PW91 gives Li7 Zn1 [P-6m2, No. 187] (remark: doubtful: it includes the strain energy of another functional's geometry) an energy of mixing from Li and Zn in the P63/mmc structure of -54.98 meV/atom.